Calculated properties

1. ZrCr$_2$Al$_4$ [I4/mmm]: HSE06 (remark: doubtful: the cells may differ in a second way, such as a distortion that only some of them made, so their differences needn't come from the stated change) electronic density of states near the Fermi level (within about 0.4 eV) 0.445 states/eV per atom